DFT results

When the (110) surface of Mo6Fe3NiN2 (P21) is calculated with PET-MAD, the non-dissociative NH3 adsorption energy for structures optimised and evaluated with a machine-learning interatomic potential is -1.34 eV.